Relaxed structures from a DFT study of Ta on Hf's site near the interface of amorphous HfO2 on amorphous SiO2

They can include metastable forms and reference structures, such as a clean host or a free molecule. Learned potentials proposed many of the starting structures, and made any amorphous part.

A periodic cell (Hf39O150Si35Ta, charge -2, net moment 1 μB), relaxed in r2SCAN:
225
Lattice="11 0 0 0 11 0 0 0 24.3671" pbc="T T T"
Ta 3.666 0.019 0.037
O 7.051 3.703 0.049
Si 8.062 2.435 0.2
Hf 7.814 7.375 0.265
O 0.646 9.01 0.469
O 1.128 3.428 0.579
O 7.143 1.293 0.948
O 9.337 2.897 1.113
Hf 4.116 7.74 1.099
Hf 10.571 4.76 1.21
O 6.045 7.759 1.385
O 2.065 0.21 1.49
O 8.827 8.692 1.49
Hf 0.082 10.618 1.518
O 4.259 1.201 1.629
O 8.629 5.887 1.564
Hf 7.383 10.217 1.606
O 9.16 0.176 2.029
Hf 2.415 2.293 1.99
O 0.609 5.96 2.378
O 3.336 6.497 2.535
O 2.959 8.838 2.522
O 4.246 3.443 2.623
O 0.275 1.449 2.838
Hf 5.746 2.035 2.822
Hf 3.724 10.598 2.939
O 5.883 10.933 2.882
O 7.435 3.082 2.995
O 0.157 9.114 2.999
Hf 9.306 1.957 3.115
O 9.813 4.193 3.259
Hf 7.892 5.04 3.297
O 1.59 3.568 3.391
Hf 9.318 8.309 3.442
Hf 1.623 7.648 3.467
O 7.539 9.273 3.472
O 5.978 5.521 3.731
O 2.774 1.218 3.808
Hf 4 5.11 3.78
O 8.177 0.694 4.333
Hf 0.385 4.967 4.407
O 8.269 6.738 4.429
O 10.789 7.032 4.467
O 5.52 1.573 4.776
O 2.163 5.947 4.754
O 4.418 9.964 4.808
Hf 1.247 1.981 4.898
Hf 6.449 10.238 4.855
O 10.066 2.381 5.108
O 2.089 8.648 5.2
O 9.464 9.104 5.337
O 3.943 3.858 5.422
O 0.316 0.203 5.463
O 7.642 4.445 5.497
O 6.107 8.262 5.52
O 4.449 6.339 5.606
Hf 6.516 6.321 5.727
O 1.304 3.814 5.866
Hf 9.251 0.271 5.983
O 10.189 5.254 6.141
Hf 4.024 8.395 6.15
Hf 9.794 7.27 6.27
Hf 4.479 2.155 6.391
O 2.478 1.571 6.561
Hf 9.071 3.561 6.553
O 7.328 10.596 6.644
Hf 2.766 5.097 6.674
Hf 0.979 9.825 6.732
O 8.443 1.741 7.116
O 8.02 6.792 7.13
O 0.416 7.902 7.266
O 2.832 9.673 7.416
O 4.925 0.442 7.488
O 3.188 6.955 7.566
O 9.936 10.181 7.598
O 5.971 2.79 7.652
O 5.079 8.683 7.909
O 0.017 2.936 8.036
O 3.438 3.573 7.985
O 1.281 5.438 8.112
O 5.813 5.683 8.097
Hf 6.832 0.878 8.192
O 1 0.22 8.369
Hf 1.793 2.037 8.46
O 8.795 4.138 8.491
Hf 1.682 7.364 8.87
Hf 7.781 5.926 8.967
Hf 4.037 10.277 8.978
Hf 10.835 4.527 9.227
Hf 5.117 3.921 9.26
O 9.762 6.375 9.341
Hf 4.895 7.296 9.325
O 3.344 1.19 9.517
Hf 10.282 10.609 9.521
O 8.464 1.002 9.601
O 6.133 10.369 9.578
O 3.204 8.445 9.729
O 0.454 8.858 9.718
O 6.934 7.484 9.846
O 3.801 5.711 9.947
O 5.976 2.096 10.087
O 6.891 4.515 10.21
O 1.423 3.492 10.269
Hf 8.009 2.779 10.524
O 1.081 6.244 10.584
O 9.071 9.19 10.559
O 0.075 0.913 10.764
O 9.855 3.603 10.891
Hf 10.389 7.6 10.94
O 4.027 3.561 11.034
Hf 7.095 9.285 10.952
O 5.16 8.264 11.314
O 3.929 10.521 11.291
Hf 4.26 1.595 11.392
Hf 2.596 4.976 11.426
Hf 0.313 2.511 11.806
O 9.032 6.568 12.058
Si 4.207 9.228 12.214
O 7.341 10.767 12.207
O 2.419 1.823 12.327
O 7.926 2.298 12.405
O 0.277 8.106 12.606
O 5.478 1.505 12.938
O 1.029 4.259 12.931
O 3.507 5.826 12.976
O 7.273 8.157 13.032
O 2.948 8.601 13.025
Si 7.039 1.098 13.054
Si 8.415 7.045 13.442
O 5.197 9.686 13.454
O 0.311 1.764 13.676
Si 1.858 1.36 13.801
O 2.035 10.796 13.993
Si 0.037 7.68 14.127
Si 6.164 8.627 14.178
O 9.656 4.11 14.286
Si 0.246 4.575 14.346
O 7.742 5.866 14.315
Si 4.336 5.977 14.336
O 5.356 7.256 14.429
O 9.447 7.844 14.422
Si 2.344 9.286 14.377
O 0.403 6.165 14.481
O 7.492 0.858 14.598
O 5.117 4.566 14.587
O 2.758 2.139 14.88
O 1.013 8.618 14.999
Si 8.454 4.717 15.213
O 7.037 9.344 15.348
O 3.425 9.261 15.577
O 3.426 6.194 15.681
O 7.249 3.781 15.815
O 0.796 3.997 15.751
Si 7.664 10.814 15.797
Si 5.617 3.869 15.966
O 4.927 2.419 16.258
Si 3.366 1.978 16.364
O 9.206 10.873 16.353
O 9.272 5.362 16.457
O 0.278 1.582 16.676
O 3.028 0.493 16.892
Si 0.904 3.051 17.047
Si 3.309 9.917 17.046
O 6.786 0.259 17.075
Si 4.139 6.148 17.14
O 5.051 4.794 17.197
O 2.499 2.941 17.345
Si 10.076 0.765 17.407
O 5.197 7.351 17.371
O 4.698 9.848 17.78
O 7.527 6.525 17.928
O 2.3 9.025 17.942
Si 8.921 5.776 17.974
O 9.179 1.939 18.119
Si 6.125 10.341 18.211
O 3.017 6.408 18.273
O 0.161 3.567 18.411
Si 6.38 7.473 18.468
O 6.961 8.979 18.486
O 10.058 6.714 18.604
O 10.755 10.849 18.578
O 8.703 4.435 18.833
Si 9.691 3.185 19.029
Si 2.572 7.811 18.998
O 5.938 0.18 19.564
O 8.526 10.925 19.705
O 1.235 7.482 19.779
O 5.91 7.003 19.944
Si 10.657 7.354 19.962
Si 10.031 10.431 19.983
O 3.685 8.319 20.067
O 10.07 8.842 20.203
Si 7.217 0.369 20.518
O 9.63 2.901 20.633
O 7.224 1.919 20.9
Si 4.749 7.493 20.978
O 10.332 6.41 21.229
O 10.578 0.225 21.278
Si 8.337 2.828 21.627
O 3.937 6.243 21.581
O 7.21 10.364 21.751
O 7.634 4.248 21.908
O 5.432 8.412 22.119
O 1.028 2.056 22.507
Si 0.407 0.537 22.643
O 1.571 10.356 22.644
O 0.999 7.662 22.721
O 2.485 4.311 22.784
O 5.074 4.274 22.826
Si 10.56 6.833 22.8
Si 6.129 9.739 22.753
Si 3.798 5.289 22.894
O 4.983 10.832 23
O 8.644 2.128 23.066
Si 6.621 4.619 23.133
O 9.29 7.661 23.301
Si 1.885 3 23.518
O 6.792 6.156 23.46
Si 1.541 8.955 23.531
O 10.679 5.539 23.781
O 3.123 8.985 24.03
O 10.675 0.427 24.057
O 7.041 9.381 24.056
O 3.023 2.067 24.207
O 3.784 6.217 24.196

A periodic cell (Hf39O150Si35Ta, charge -1), relaxed in r2SCAN:
225
Lattice="11 0 0 0 11 0 0 0 24.3671" pbc="T T T"
O 5.264 10.233 0.01
O 7.043 3.704 0.06
Si 7.999 2.389 0.187
Hf 8.028 7.353 0.155
O 0.708 8.801 0.379
O 1.178 3.265 0.525
Ta 3.437 10.658 0.624
Hf 4.28 7.514 0.847
O 7.052 1.275 0.953
O 9.318 2.821 1.069
Hf 10.632 4.612 1.151
O 6.189 7.978 1.196
Hf 10.845 10.382 1.281
O 1.727 0.197 1.381
O 9.032 8.729 1.382
O 8.716 5.859 1.507
Hf 7.293 10.103 1.492
O 4.087 1.094 1.903
O 3.157 9.001 1.944
O 9.064 0.148 1.963
Hf 2.305 2.187 2.029
O 0.686 5.907 2.255
O 3.501 6.598 2.46
O 4.281 3.454 2.595
Hf 5.72 1.98 2.767
O 0.221 1.515 2.899
O 0.255 9.123 2.915
O 5.851 10.791 2.898
O 7.443 3.065 2.989
Hf 9.283 1.905 3.077
O 9.873 4.157 3.225
Hf 7.957 5.011 3.242
Hf 1.742 7.668 3.185
O 7.572 9.143 3.301
O 1.62 3.55 3.381
Hf 9.4 8.314 3.393
Hf 3.684 10.443 3.401
Hf 4.078 5.108 3.727
O 6.05 5.558 3.689
O 2.582 1.042 3.9
O 8.196 0.615 4.328
Hf 0.445 5.044 4.311
O 8.414 6.709 4.364
O 10.967 7.138 4.393
O 2.249 6.008 4.614
O 2.717 8.768 4.556
O 5.481 1.703 4.711
Hf 6.669 10.133 4.82
Hf 1.152 2.011 4.936
O 4.687 10.182 5.149
O 10.017 2.331 5.155
O 9.348 9.136 5.285
O 3.924 3.897 5.38
O 7.695 4.459 5.476
O 6.183 8.208 5.458
O 0.313 0.191 5.626
O 4.523 6.317 5.612
Hf 6.586 6.261 5.717
O 1.301 3.893 5.808
Hf 9.224 0.361 6.038
O 10.227 5.324 6.023
Hf 4.146 8.402 6.123
Hf 9.862 7.324 6.189
Hf 4.48 2.198 6.348
O 2.443 1.647 6.6
Hf 9.144 3.63 6.568
Hf 2.777 5.176 6.597
O 7.326 10.663 6.675
O 8.405 1.847 7.142
O 8.095 6.832 7.082
O 0.483 8.069 7.139
Hf 0.867 10.109 7.16
O 2.805 9.732 7.355
O 4.915 0.551 7.534
O 3.182 7.04 7.477
O 5.937 2.885 7.617
O 9.847 10.333 7.73
O 5.106 8.763 7.903
O 0.028 3.063 8.004
O 3.431 3.703 7.967
O 1.268 5.53 8.036
O 5.858 5.777 8.076
Hf 6.804 0.973 8.208
Hf 1.85 2.253 8.473
O 8.829 4.263 8.478
O 0.923 0.456 8.658
Hf 1.68 7.439 8.794
Hf 4.041 10.346 8.946
Hf 7.811 6.039 8.951
Hf 5.132 4.01 9.243
Hf 10.844 4.643 9.236
O 9.805 6.499 9.288
Hf 4.915 7.374 9.324
O 3.344 1.284 9.493
O 8.45 1.112 9.639
O 0.429 8.951 9.625
O 6.123 10.454 9.596
O 3.197 8.498 9.674
Hf 10.134 10.783 9.703
O 6.947 7.597 9.822
O 3.822 5.791 9.937
O 5.976 2.203 10.068
O 6.9 4.622 10.192
O 1.406 3.554 10.276
O 1.093 6.289 10.508
Hf 7.988 2.897 10.573
O 9.068 9.277 10.655
O 9.848 3.707 10.893
Hf 10.412 7.677 10.908
O 4.005 3.647 11.02
Hf 7.064 9.361 10.991
O 10.857 0.916 11.106
O 5.133 8.332 11.294
O 3.901 10.588 11.258
Hf 4.204 1.674 11.374
Hf 2.607 5.078 11.441
Hf 0.288 2.626 11.871
O 8.969 6.647 11.926
Si 4.176 9.303 12.194
O 7.33 10.875 12.205
O 2.377 1.89 12.331
O 7.852 2.423 12.441
O 0.347 7.905 12.599
O 5.416 1.571 12.909
O 1.029 4.364 12.971
O 3.489 5.915 13.011
O 7.248 8.213 13.008
O 2.906 8.696 12.992
Si 6.978 1.192 13.058
Si 8.382 7.061 13.347
O 5.185 9.739 13.423
Si 1.845 1.435 13.826
O 0.322 1.932 13.764
O 1.944 10.86 13.983
Si 0.043 7.616 14.145
O 7.699 5.864 14.187
Si 6.147 8.683 14.167
O 9.641 4.165 14.276
O 9.44 7.804 14.336
Si 0.241 4.571 14.419
Si 4.315 6.047 14.384
Si 2.281 9.352 14.352
O 5.35 7.317 14.452
O 7.369 0.95 14.61
O 5.065 4.618 14.615
O 0.42 6.152 14.67
O 2.798 2.16 14.89
O 0.957 8.662 14.955
Si 8.404 4.769 15.16
O 7.02 9.411 15.323
O 3.373 9.308 15.538
O 7.219 3.822 15.776
O 0.71 3.888 15.809
O 3.446 6.281 15.754
Si 7.645 10.879 15.764
Si 5.598 3.91 15.979
O 9.215 10.957 16.189
O 4.944 2.448 16.279
Si 3.389 2 16.382
O 9.148 5.464 16.416
O 3.069 0.517 16.912
O 0.309 1.447 16.862
Si 3.354 9.943 17.019
O 6.897 0.29 17.132
Si 0.895 2.964 17.116
O 5.044 4.816 17.228
Si 4.157 6.188 17.216
Si 9.983 0.684 17.428
O 2.5 2.938 17.365
O 5.248 7.348 17.501
O 4.802 9.851 17.624
Si 8.926 5.76 17.981
O 2.383 9.082 17.977
O 9.142 1.854 18.209
O 7.574 6.557 18.163
Si 6.156 10.381 18.222
O 3.028 6.459 18.348
O 0.161 3.5 18.465
O 10.154 6.638 18.53
Si 6.408 7.516 18.617
O 6.973 9.031 18.59
O 10.275 10.565 18.562
O 8.722 4.382 18.788
Si 9.687 3.131 19.061
Si 2.584 7.875 19.053
O 5.854 0.263 19.525
O 1.199 7.635 19.782
Si 10.65 7.278 19.925
O 5.92 7.094 20.106
Si 9.787 10.252 20.085
O 3.666 8.353 20.174
O 9.874 8.654 20.296
O 8.264 10.707 20.365
Si 6.914 0.507 20.708
O 9.654 2.871 20.667
O 7.175 2.084 20.81
O 10.674 0.134 21.096
O 10.434 6.186 21.102
Si 4.716 7.534 21.104
Si 8.345 2.841 21.629
O 3.923 6.247 21.676
O 7.816 4.321 21.985
O 6.255 10.978 22.076
O 5.374 8.48 22.27
Si 0.436 0.302 22.51
O 1.133 1.793 22.506
O 1.48 10.034 22.503
O 5.221 4.205 22.621
O 2.617 4.035 22.737
Si 10.666 6.53 22.681
O 1.109 7.311 22.686
Si 3.87 5.083 22.825
O 8.527 2.04 23.042
Si 6.087 9.718 23.043
Si 6.696 4.631 23.126
O 9.45 7.436 23.188
Si 1.577 8.678 23.411
Si 2.001 2.732 23.506
O 6.772 6.167 23.526
O 10.693 5.244 23.671
O 10.544 0.171 23.835
O 3.156 8.659 23.844
O 7.481 9.341 23.782
O 3.904 5.85 24.239
O 3.078 1.807 24.277

A periodic cell (Hf39O150Si35Ta, charge -3, net moment 2 μB), relaxed in r2SCAN:
225
Lattice="11 0 0 0 11 0 0 0 24.3671" pbc="T T T"
Ta 3.678 0.014 0.022
O 7.047 3.668 0.034
Si 8.071 2.409 0.192
Hf 7.834 7.328 0.301
O 0.653 9.005 0.463
O 1.14 3.411 0.576
O 7.154 1.26 0.922
O 9.353 2.864 1.087
Hf 4.12 7.743 1.095
Hf 10.555 4.753 1.218
O 6.053 7.781 1.376
O 2.084 0.207 1.477
O 8.67 5.837 1.523
O 8.839 8.658 1.505
Hf 0.106 10.616 1.521
O 4.277 1.193 1.606
Hf 7.405 10.194 1.605
O 9.18 0.159 2.022
Hf 2.438 2.297 1.986
O 0.59 5.967 2.391
O 3.321 6.495 2.515
O 2.975 8.838 2.518
O 4.255 3.428 2.604
O 0.302 1.432 2.842
Hf 5.766 2.035 2.789
Hf 3.745 10.598 2.93
O 5.905 10.933 2.866
O 7.47 3.042 2.969
O 0.192 9.125 3.006
Hf 9.333 1.945 3.112
O 9.876 4.123 3.229
Hf 7.919 5.007 3.338
O 1.626 3.569 3.392
Hf 1.644 7.641 3.477
Hf 9.356 8.329 3.469
O 7.574 9.291 3.482
O 5.958 5.531 3.596
O 2.799 1.218 3.8
Hf 4.012 5.112 3.763
O 8.22 0.684 4.345
Hf 0.383 4.973 4.401
O 8.32 6.773 4.404
O 10.82 7.046 4.512
O 2.168 5.941 4.744
O 5.554 1.585 4.752
O 4.424 9.988 4.785
Hf 1.27 1.99 4.892
Hf 6.465 10.26 4.852
O 10.096 2.36 5.116
O 2.109 8.638 5.203
O 3.963 3.862 5.417
O 9.498 9.103 5.381
O 0.37 0.195 5.492
O 7.652 4.396 5.452
Hf 6.571 6.343 5.547
O 6.116 8.324 5.492
O 4.459 6.358 5.558
O 1.319 3.818 5.863
Hf 9.305 0.26 5.988
O 10.193 5.247 6.148
Hf 4.083 8.4 6.139
Hf 9.807 7.262 6.313
Hf 4.509 2.16 6.356
Hf 9.073 3.55 6.534
O 2.515 1.592 6.553
O 7.377 10.576 6.649
Hf 2.787 5.123 6.652
Hf 1.037 9.788 6.737
O 8.477 1.728 7.116
O 7.974 6.718 7.098
O 0.447 7.883 7.311
O 2.913 9.757 7.33
O 4.975 0.455 7.451
O 6.016 2.775 7.637
O 3.197 6.98 7.563
O 9.993 10.198 7.625
O 5.101 8.689 7.93
O 3.463 3.603 7.983
O 0.03 2.914 8.051
O 1.293 5.416 8.107
Hf 6.882 0.845 8.17
O 5.689 5.648 8.288
O 1.085 0.199 8.435
Hf 1.818 2.055 8.436
O 8.794 4.128 8.473
Hf 4.044 10.325 8.94
Hf 7.729 5.902 8.953
Hf 1.734 7.294 8.964
Hf 5.164 3.839 9.21
Hf 10.823 4.537 9.214
O 9.7 6.382 9.293
Hf 4.856 7.327 9.339
O 3.406 1.264 9.506
Hf 10.337 10.573 9.546
O 8.49 0.971 9.599
O 6.145 10.375 9.563
O 3.181 8.575 9.687
O 0.458 8.799 9.762
O 6.914 7.474 9.862
O 3.449 5.996 10.012
O 6.002 2.072 10.103
O 6.925 4.463 10.218
O 1.42 3.471 10.277
Hf 8.038 2.746 10.518
O 0.907 6.139 10.597
O 9.057 9.187 10.554
O 0.051 0.875 10.845
O 9.858 3.607 10.885
Hf 10.321 7.552 10.92
Hf 7.084 9.29 10.93
O 4.048 3.659 10.977
O 5.133 8.309 11.317
O 3.943 10.598 11.314
Hf 4.269 1.662 11.389
Hf 2.533 4.98 11.444
Hf 0.303 2.516 11.803
O 8.967 6.544 12.068
Si 4.192 9.286 12.212
O 7.299 10.754 12.219
O 2.434 1.902 12.343
O 7.966 2.269 12.407
O 0.264 8.027 12.58
O 5.49 1.56 12.94
Si 7.037 1.101 13.05
O 0.977 4.283 12.951
O 3.461 5.816 13.016
O 7.229 8.156 13.041
O 2.917 8.646 12.995
Si 8.372 7.048 13.448
O 5.16 9.707 13.486
O 0.32 1.793 13.694
Si 1.869 1.409 13.806
O 2.061 10.844 13.988
Si 0.01 7.675 14.111
Si 6.128 8.635 14.185
O 9.623 4.122 14.309
Si 0.212 4.588 14.367
O 7.709 5.885 14.353
Si 4.301 5.981 14.36
O 5.314 7.268 14.447
O 9.421 7.857 14.402
Si 2.313 9.319 14.35
O 0.371 6.177 14.546
O 7.48 0.859 14.601
O 5.097 4.577 14.621
O 2.765 2.175 14.899
O 0.965 8.667 14.949
Si 8.429 4.733 15.237
O 7.015 9.344 15.356
O 3.373 9.255 15.57
O 3.402 6.193 15.716
O 7.231 3.794 15.848
O 0.772 3.995 15.765
Si 7.655 10.811 15.794
Si 5.6 3.879 15.996
O 4.92 2.424 16.294
O 9.2 10.867 16.346
Si 3.357 1.988 16.382
O 9.261 5.372 16.474
O 0.273 1.576 16.683
O 3.014 0.498 16.893
Si 3.294 9.921 17.034
O 6.794 0.266 17.081
Si 0.889 3.049 17.056
O 5.031 4.795 17.233
Si 4.121 6.151 17.168
Si 10.062 0.763 17.402
O 2.483 2.943 17.366
O 5.186 7.349 17.391
O 4.702 9.85 17.728
O 7.526 6.538 17.944
Si 8.917 5.784 17.991
O 2.301 9.04 17.959
O 9.161 1.945 18.098
Si 6.115 10.344 18.203
O 3.002 6.42 18.303
O 0.145 3.562 18.42
Si 6.371 7.475 18.484
O 6.945 8.983 18.497
O 10.062 6.716 18.612
O 10.735 10.85 18.579
O 8.691 4.44 18.843
Si 9.67 3.18 19.026
Si 2.569 7.831 19.021
O 5.911 0.179 19.556
O 8.506 10.943 19.693
O 1.224 7.526 19.796
O 5.905 6.998 19.957
Si 10.646 7.366 19.974
Si 10.006 10.437 19.985
O 3.692 8.331 20.08
O 10.033 8.847 20.2
Si 7.191 0.36 20.515
O 9.604 2.877 20.621
O 7.192 1.906 20.908
Si 4.746 7.488 20.995
O 10.329 6.409 21.227
O 10.558 0.227 21.276
Si 8.318 2.811 21.626
O 3.923 6.235 21.573
O 7.204 10.325 21.72
O 7.628 4.236 21.903
O 5.433 8.39 22.14
O 1.034 2.044 22.497
Si 0.405 0.528 22.639
O 1.552 10.332 22.611
O 1 7.647 22.718
O 2.484 4.301 22.774
O 5.072 4.269 22.816
Si 10.567 6.807 22.809
Si 6.147 9.717 22.763
Si 3.794 5.281 22.893
O 8.643 2.103 23.049
O 5.003 10.818 22.991
Si 6.619 4.605 23.138
O 9.294 7.625 23.316
Si 1.887 2.989 23.516
O 6.79 6.14 23.469
Si 1.541 8.946 23.522
O 10.71 5.502 23.759
O 3.125 8.981 24.012
O 7.076 9.371 24.048
O 10.683 0.418 24.053
O 3.04 2.062 24.186
O 3.787 6.215 24.187

A periodic cell (Hf39O150Si35Ta, net moment 1 μB), relaxed in r2SCAN:
225
Lattice="11 0 0 0 11 0 0 0 24.3671" pbc="T T T"
O 6.958 3.619 0.111
Ta 3.329 10.883 0.1
Si 7.96 2.344 0.222
Hf 7.958 7.297 0.243
O 1.142 3.378 0.631
Hf 4.279 7.746 0.794
O 6.99 1.218 0.946
O 9.269 2.783 1.116
O 0.965 8.437 1.125
O 1.665 0.396 1.192
Hf 10.519 4.594 1.196
O 6.211 8.016 1.245
O 9.077 8.664 1.424
Hf 7.267 10.071 1.472
O 8.66 5.822 1.587
Hf 10.946 10.416 1.633
O 9.071 0.153 1.78
O 4.05 0.927 1.812
O 3.474 9.399 1.781
Hf 2.371 2.215 2.011
O 0.627 5.829 2.29
O 3.454 6.779 2.397
O 4.156 3.43 2.526
Hf 5.651 1.96 2.69
O 5.846 10.793 2.928
O 0.083 1.156 2.977
O 7.359 3.007 2.994
Hf 9.224 1.853 3.102
Hf 1.579 7.65 3.097
O 0.12 9.291 3.229
O 9.797 4.077 3.258
Hf 7.891 4.945 3.314
O 7.523 9.117 3.284
O 1.409 3.379 3.377
Hf 9.296 8.255 3.429
Hf 3.744 10.473 3.445
Hf 4.026 5.182 3.654
O 5.994 5.537 3.674
O 2.563 1.036 3.845
O 8.194 0.536 4.292
Hf 0.399 4.97 4.316
O 8.347 6.666 4.407
O 10.909 7.096 4.359
O 2.759 8.759 4.359
O 2.2 5.959 4.529
O 5.352 1.687 4.617
Hf 6.653 10.069 4.846
Hf 1.125 1.922 4.958
O 9.996 2.278 5.156
O 4.668 10.173 5.198
O 3.9 3.902 5.283
O 9.22 9.082 5.334
O 6.132 8.157 5.446
O 7.655 4.417 5.484
O 4.457 6.302 5.553
O 0.295 0.127 5.707
O 1.289 3.847 5.795
Hf 6.529 6.216 5.768
Hf 9.205 0.299 6.046
O 10.195 5.282 6.021
Hf 4.082 8.374 6.083
Hf 9.824 7.28 6.198
Hf 4.45 2.216 6.315
O 2.436 1.63 6.584
Hf 9.128 3.582 6.589
Hf 2.752 5.141 6.55
O 7.282 10.651 6.668
O 8.38 1.806 7.124
O 8.065 6.807 7.088
O 0.457 8.009 7.115
O 2.766 9.714 7.32
Hf 0.807 10.048 7.264
O 3.126 7.019 7.409
O 4.885 0.563 7.512
O 5.926 2.885 7.57
O 9.778 10.31 7.762
O 3.432 3.681 7.904
O 5.068 8.729 7.858
O 10.993 3.041 7.981
O 1.263 5.477 8.027
O 5.849 5.769 8.015
Hf 6.767 0.975 8.203
Hf 1.83 2.236 8.467
O 8.797 4.224 8.493
O 0.873 0.468 8.695
Hf 1.676 7.386 8.777
Hf 4.026 10.329 8.911
Hf 7.809 6.031 8.954
Hf 5.116 3.998 9.209
Hf 10.83 4.614 9.235
O 9.799 6.474 9.276
Hf 4.907 7.366 9.311
O 3.324 1.263 9.477
O 0.433 8.932 9.549
O 8.436 1.128 9.628
O 3.19 8.472 9.64
O 6.098 10.432 9.563
Hf 10.073 10.811 9.73
O 6.938 7.589 9.8
O 3.805 5.771 9.879
O 5.97 2.195 10.023
O 6.861 4.632 10.176
O 1.394 3.514 10.253
O 1.087 6.263 10.5
Hf 7.981 2.92 10.551
O 9.064 9.254 10.637
O 9.852 3.688 10.892
Hf 10.436 7.681 10.895
O 3.999 3.624 10.979
Hf 7.055 9.348 10.977
O 10.822 0.884 11.16
O 3.895 10.567 11.244
O 5.129 8.316 11.277
Hf 4.204 1.65 11.361
Hf 2.606 5.05 11.42
Hf 0.288 2.599 11.891
O 9.036 6.633 11.94
O 7.361 10.896 12.127
Si 4.199 9.298 12.195
O 2.39 1.876 12.329
O 7.847 2.448 12.416
O 0.389 7.983 12.565
O 5.436 1.549 12.884
Si 7.007 1.188 13.019
O 1.056 4.345 12.955
O 3.514 5.905 12.952
O 7.299 8.211 12.969
O 2.975 8.69 13.054
Si 8.449 7.085 13.352
O 5.254 9.748 13.382
Si 1.883 1.438 13.843
O 0.35 1.905 13.777
O 2.05 10.872 14.037
Si 0.106 7.665 14.114
Si 6.194 8.671 14.13
O 7.765 5.916 14.229
O 9.671 4.177 14.255
Si 4.34 6.048 14.325
O 9.504 7.864 14.315
Si 0.268 4.593 14.402
O 5.378 7.314 14.38
Si 2.378 9.363 14.419
O 7.471 0.911 14.546
O 5.095 4.627 14.571
O 0.453 6.178 14.601
O 2.814 2.212 14.893
O 1.036 8.665 14.967
Si 8.45 4.776 15.166
O 7.074 9.377 15.288
O 3.468 9.326 15.619
O 3.462 6.307 15.684
Si 7.654 10.863 15.738
O 7.245 3.839 15.754
O 0.73 3.93 15.804
Si 5.622 3.947 15.953
O 4.95 2.503 16.286
O 9.175 10.936 16.323
Si 3.4 2.043 16.388
O 9.221 5.407 16.442
O 3.106 0.55 16.905
O 0.272 1.498 16.856
O 6.738 0.292 16.988
Si 0.885 3.003 17.116
Si 4.188 6.253 17.141
Si 3.374 9.982 17.099
O 5.081 4.888 17.18
O 2.488 2.957 17.377
O 5.273 7.434 17.387
Si 10 0.707 17.496
O 4.725 9.912 17.922
Si 8.932 5.749 17.989
O 2.332 9.114 17.986
O 7.565 6.54 18.066
Si 6.203 10.397 18.2
O 9.142 1.847 18.306
O 3.076 6.515 18.287
O 0.145 3.53 18.473
Si 6.436 7.551 18.51
O 7.065 9.047 18.464
O 10.133 6.641 18.575
O 10.429 10.64 18.644
O 8.707 4.397 18.838
Si 2.595 7.893 19.033
Si 9.687 3.157 19.113
O 6.201 0.279 19.517
O 1.248 7.555 19.8
O 5.924 7.152 19.999
Si 10.691 7.256 19.953
O 3.661 8.381 20.161
Si 10.073 10.266 20.183
O 9.979 8.664 20.329
O 8.64 10.868 20.632
O 9.687 2.932 20.735
Si 7.157 0.499 20.77
O 7.235 2.093 20.908
Si 4.726 7.527 21.032
O 10.476 6.18 21.147
O 0.252 10.894 21.132
O 3.938 6.221 21.573
Si 8.385 2.878 21.712
O 6.386 10.88 22.038
O 7.762 4.318 22.095
O 5.397 8.4 22.249
Si 1.022 0.257 22.497
O 2.616 0.04 22.643
O 2.469 4.181 22.75
O 5.103 4.219 22.733
Si 10.501 6.514 22.734
O 0.843 1.859 22.839
Si 3.789 5.183 22.828
O 0.844 7.426 22.977
Si 6.127 9.643 23.006
O 8.588 2.031 23.109
O 9.224 7.373 23.132
Si 6.6 4.591 23.212
Si 1.887 2.905 23.581
O 0.457 10.073 23.614
O 10.537 5.217 23.706
O 6.674 6.106 23.682
O 2.938 8.781 23.806
O 7.495 9.308 23.821
Si 1.325 8.619 23.922
O 3.797 6.073 24.166
O 3.094 2.07 24.274
O 5.201 10.085 24.276
